DFT results

Formula & System & Functional & Remark & Result \\
\hline
tetragonal (P42/nmc) ZrO2 with Ga on 6.25% of the cation sites and compensating vacancies on 1.56% of the O sites & clamped to the polar phase's (111) plane at +2% biaxial strain, in its own lowest orientation, one quasi-random Zr30Ga2O63 cell & LDA & not checked against measurements; the tetragonal cell is distorted, and is tetragonal only on average & computed bandgap (counting any defect levels) 3.94 eV \\
OH-bearing a-SiO2 + 1.4 HF(ads)/nm² in a rearranged geometry & A = 1.45 nm² per surface cell & HSE06//r2SCAN+rVV10 & a rebuilt layer, which a real surface needn't reach; one patch of a glass that a learned potential made & energy of the highest occupied electronic state in the slab's upper half, with the vacuum level at zero -9.12 eV; E_CBM − E_vac for the slab's top half -1.62 eV \\
Cl-loss channel forming TiCl2(OH)⁻ in DEA to gaseous TiCl3(OH) & - & ωB97M-V//ωB97X-D3(BJ) & not checked against measurements; unsure, as CCSD(T) disagrees; a structure keeps a stray imaginary mode & Eth (thermochemical, 0 K) 2.26 eV \\
methyl alcohol adsorbed on an uncovered nickel (111) surface & intact molecule, surface coverage 1.20 nm^-2 & r2SCAN+rVV10 & - & min. d(O–Ni), adsorbate O to surface Ni 2.08 angstrom; largest C-O bond length change upon adsorption 0.021 angstrom; largest O-H bond length change upon adsorption 0.008 angstrom; largest C-H bond length change upon adsorption -0.004 angstrom \\
reaction Ru(EtCp)2(g) + Al(CH3)3(g) → RuAl(s) + 2.12 cyclo[C(CHCH3)CHCHCHCH](g) + 7/10 H2(g) + 2.16 CH4(g) & - & rev-vdW-DF2 & this method missed its lab check, putting depositions too far uphill & electronic energy of reaction 0.16 eV; reaction free energy ΔG(T = 200 °C, pi = 1 bar for each gas) -1.94 eV; reaction free energy ΔG(T = 300 °C, pi = 1 bar for each gas) -2.33 eV; reaction free energy ΔG(T = 400 °C, pi = 1 bar for each gas) -2.71 eV \\
gaseous Os(OH)3 & name: trihydroxoosmium & ωB97M-V//ωB97X-D3(BJ) & not checked against measurements; a ground state's spin is unsure & EA_adiab 1.13 eV; anion VDE 1.28 eV \\
decomposition of surface-bound SiH2I2 to surface-bound SiH2I and iodine adatom on Cu(111) & - & RPBE//rev-vdW-DF2 & it probably has a faster way to split & apparent activation energy relative to the gas-phase reactant -0.69 eV \\
β-Si3N4(0001) surface terminated with 6.0 OH nm⁻² and 6.0 NH nm⁻² & tetrakis(ethylmethylamido)hafnium adsorbed, surface cell area 1.50 nm², p = 10 Pa & transition-state theory on ωB97M-V//r2SCAN+rVV10 & not checked against measurements; the slab has a lower form & log10 of the equilibrium fractional coverage by the intact molecule at 250 °C, ignoring reactions -6.3 \\